{"formula": "Ba2InGe", "sg": "Amm2, no. 38", "xc": "r²SCAN", "nearest neighbours (In–Ge) [Å]": 2.84, "nearest neighbours (Ba–Ge) [Å]": 3.54, "nearest neighbours (Ba–In) [Å]": 3.58}
{"formula": "uranyl(VI) iodate (UO2(IO3)2)", "sg": "P2_1/c, no. 14", "xc": "r²SCAN", "nearest neighbours (I–O) [Å]": 1.79, "nearest neighbours (U–O) [Å]": 1.79}
{"formula": "Ti6MnIr5", "sg": "Cmmm, no. 65", "xc": "r²SCAN", "nearest neighbours (Ti–Ir) [Å]": 2.63, "nearest neighbours (Ti–Mn) [Å]": 2.63}
{"formula": "Ba12Zn6In", "sg": "Im-3, no. 204", "xc": "r²SCAN", "nearest neighbours (Zn–Zn) [Å]": 2.53, "nearest neighbours (Ba–Zn) [Å]": 3.41, "nearest neighbours (Ba–In) [Å]": 4.10}
{"formula": "Ag3HgVO4", "sg": "P1", "xc": "r2SCAN+U", "nearest neighbours (V–O) [Å]": 1.72, "nearest neighbours (Ag–O) [Å]": 2.29, "nearest neighbours (Hg–O) [Å]": 2.40}
{"formula": "alpha′-calcium tetrahydroborate", "sg": "I-42d, no. 122", "xc": "r²SCAN", "nearest neighbours (B–H) [Å]": 1.21, "nearest neighbours (Ca–H) [Å]": 2.31}
{"formula": "C8H8F6N2O4S2", "sg": "Cc, no. 9", "xc": "r2SCAN+rVV10", "nearest neighbours (C–H) [Å]": 1.07, "nearest neighbours (C–F) [Å]": 1.33, "nearest neighbours (C–N) [Å]": 1.33, "nearest neighbours (C–C) [Å]": 1.36, "nearest neighbours (O–S) [Å]": 1.44}
{"formula": "Eu2Ni4GeSi3", "sg": "P4mm", "xc": "r²SCAN", "nearest neighbours (Ni–Si) [Å]": 2.29, "nearest neighbours (Ni–Ge) [Å]": 2.36, "nearest neighbours (Eu–Ge) [Å]": 3.12, "nearest neighbours (Eu–Si) [Å]": 3.12}
{"formula": "C15H14N4O", "sg": "P21", "xc": "r2SCAN+rVV10", "nearest neighbours (C–H) [Å]": 1.08, "nearest neighbours (C–N) [Å]": 1.31, "nearest neighbours (C–C) [Å]": 1.34, "nearest neighbours (C–O) [Å]": 1.36, "nearest neighbours (N–N) [Å]": 1.36}
{"formula": "La2Ir3ZnSb4", "sg": "P-4m2, no. 115", "xc": "r²SCAN", "nearest neighbours (Ir–Sb) [Å]": 2.60, "nearest neighbours (Zn–Sb) [Å]": 2.69, "nearest neighbours (La–Ir) [Å]": 3.47}
{"formula": "ZnMnF5", "sg": "C2/c", "xc": "r2SCAN+U", "nearest neighbours (Mn–F) [Å]": 1.84, "nearest neighbours (Zn–F) [Å]": 1.97}
{"formula": "Cd2UWO8", "sg": "Cmmm, no. 65", "xc": "r²SCAN", "nearest neighbours (W–O) [Å]": 1.86, "nearest neighbours (U–O) [Å]": 1.93, "nearest neighbours (Cd–O) [Å]": 2.22}
{"formula": "Ba3Sr3Sb4As2", "sg": "P-62m, no. 189", "xc": "r2SCAN+rVV10", "nearest neighbours (As–As) [Å]": 2.49, "nearest neighbours (Sb–Sb) [Å]": 2.98, "nearest neighbours (Sr–As) [Å]": 3.23, "nearest neighbours (Ba–As) [Å]": 3.35}
{"formula": "MoNi3Pt12", "sg": "P4/mmm, no. 123", "xc": "r²SCAN", "nearest neighbours (Ni–Pt) [Å]": 2.71, "nearest neighbours (Pt–Pt) [Å]": 2.72, "nearest neighbours (Mo–Pt) [Å]": 2.74}
{"formula": "Sr2MnRh2", "sg": "Immm, no. 71", "xc": "r²SCAN", "nearest neighbours (Mn–Rh) [Å]": 2.56, "nearest neighbours (Sr–Rh) [Å]": 3.15}
{"formula": "Mg4AgAl", "sg": "I422, no. 97", "xc": "r²SCAN", "nearest neighbours (Ag–Al) [Å]": 2.67, "nearest neighbours (Mg–Ag) [Å]": 2.88}
{"formula": "FeAuBrCl3", "sg": "P1, no. 1", "xc": "r2SCAN+U+rVV10", "nearest neighbours (Fe–Cl) [Å]": 2.19, "nearest neighbours (Au–Cl) [Å]": 2.32, "nearest neighbours (Au–Br) [Å]": 2.41}
{"formula": "K2Na2LiReO6", "sg": "C2/m, no. 12", "xc": "r²SCAN", "nearest neighbours (Re–O) [Å]": 1.86, "nearest neighbours (Li–O) [Å]": 2.16, "nearest neighbours (Na–O) [Å]": 2.31, "nearest neighbours (K–O) [Å]": 2.54}
{"formula": "Pd14SnTe", "sg": "P4/mmm", "xc": "r²SCAN", "nearest neighbours (Pd–Pd) [Å]": 2.77, "nearest neighbours (Pd–Sn) [Å]": 2.78, "nearest neighbours (Pd–Te) [Å]": 2.78}
{"formula": "LaMg3Bi3", "sg": "R-3", "xc": "r2SCAN+rVV10", "nearest neighbours (Mg–Bi) [Å]": 2.91, "nearest neighbours (La–Bi) [Å]": 3.31}
{"formula": "PbCd2Cl6", "sg": "P-31m, no. 162", "xc": "r2SCAN+rVV10", "nearest neighbours (Cd–Cl) [Å]": 2.62, "nearest neighbours (Pb–Cl) [Å]": 2.89}
{"formula": "LiSr2AlSi2", "sg": "Ibam", "xc": "r²SCAN", "nearest neighbours (Al–Si) [Å]": 2.60, "nearest neighbours (Li–Si) [Å]": 2.74, "nearest neighbours (Li–Sr) [Å]": 3.20}
{"formula": "Rb3PdF5", "sg": "P4/mbm", "xc": "r²SCAN", "nearest neighbours (Pd–F) [Å]": 1.96, "nearest neighbours (Rb–F) [Å]": 2.74}
{"formula": "ZrTaNb3", "sg": "Cmcm, no. 63", "xc": "r²SCAN", "nearest neighbours (Ta–Nb) [Å]": 2.85, "nearest neighbours (Nb–Nb) [Å]": 2.88, "nearest neighbours (Zr–Nb) [Å]": 2.91}